DFT results

DFT (r2SCAN) gives YMn6SnSi3Ge2 (space group P-6m2) (remark: doubtful: it includes the strain energy of another functional's geometry) a ΔH_mix relative to YMn6Sn4Ge2 (P6/mmm) and YMn6Si4Ge2 (P6/mmm) of 54.74 meV per atom.